First-principles data

r2SCAN+rVV10 run on unsupported 3-cation-layer slab model of the rutile (P42/mnm) TiO2 (100) surface, nothing adsorbed on either face (remark: not checked against measurements) finished: effective coordination number in cation layer 1 (counted from the surface, mean of both faces) = 4.6, effective coordination number in cation layer 2 (counted from the surface, mean of both faces) = 6.0
LAK on r2SCAN geometries run on amorphous oxide with a metal composition of In:Ga:Zn = 2:1:1, H atom (of a hydroxyl; nearest O at 0.979 and 1.97 Å; its O has Ga at 1.93 Å (which has 5 O), In at 2.08 Å (6 O)) at interstitial H (charge -1; as a hydroxyl; nearest metals Ga at 2.4 Å, In at 2.7 Å, In at 2.9 Å, Zn at 2.9 Å and In at 3.1 Å) (remark: such values missed their lab check, which had only other elements; a learned potential made the glass; the structure isn't a minimum in HSE06; it may ionize in a larger cell; metals trap two of the electrons, and in HSE06 such forms are almost never as stable as charge +1; includes a lasting rearrangement of the glass) finished: quadrupole coupling C_Q of ²H = 0.250 MHz, field-gradient asymmetry η = 0.11
rev-vdW-DF2 with spin-orbit coupling run on AbC AcB-stacked antiparallel bilayer PtS2, atomic planes listed from the bottom, A/B/C for anions and a/b/c for cations (remark: not checked against measurements) finished: valence band maximum relative to the vacuum above (at 0.27 of the way from Γ to K) = -5.939 eV, share of the valence band maximum on layer 1 from the bottom = 56 %, share of the valence band maximum on layer 2 from the bottom = 44 %, conduction band minimum relative to the vacuum above (at 0.50 of the way from Γ to M) = -4.907 eV, share of the conduction band minimum on layer 1 from the bottom = 37 %, share of the conduction band minimum on layer 2 from the bottom = 63 %
r2SCAN+rVV10//rev-vdW-DF2 run on the reaction NHNH* → 2 NH* on Mo(111) (remark: the same calculation in rev-vdW-DF2 missed its lab check) finished: activation barrier from the adsorbed reactant = 0.31 eV, energy of the transition state relative to the gas-phase reactant = -2.98 eV
RPBE//rev-vdW-DF2 run on reaction Al(CH3CH(CH2)CH3)(EtCp)* → Al(CH3CH(CH2)CH3)* + (EtCp)* on Al/Co-terminated CoAl(110) (remark: this method puts whole depositions too far uphill; the program warned about an electronic state) finished: reaction energy (each species adsorbed separately) = -0.23 eV
PBEsol on rescaled r2SCAN geometries run on W (tungsten) in Im-3m, interstitial C diffusion (remark: the same calculation in r2SCAN missed its lab check on diffusivities) finished: migration barrier for diffusion in three dimensions (without zero-point energy) = 1.53 eV, migration barrier for diffusion in three dimensions (with zero-point energy from r2SCAN) = 1.48 eV
r2SCAN+rVV10 run on bare Ru(0001) surface, reaction APTES → Si(OEt)2(C3H8N)* + OEt* (APTES = (3-aminopropyl)triethoxysilane), lateral cell area: 1.01 nm² (remark: crowded by its periodic images) finished: Si-O distance at the transition state (a bond that the reaction breaks) = 2.13 Å, lower bound on the transition state's imaginary frequency = 76 cm-1
scalar-relativistic r2SCAN run on an isolated pair of neutral Sc and Ti atoms, lowest electronic state found finished: highest occupied orbital energy (1.1 Å apart) = -3.14 eV, highest occupied orbital energy (1.2 Å apart) = -2.74 eV, highest occupied orbital energy (1.3 Å apart) = -2.85 eV, highest occupied orbital energy (1.4 Å apart) = -2.58 eV, highest occupied orbital energy (1.5 Å apart) = -2.34 eV, highest occupied orbital energy (1.6 Å apart) = -2.25 eV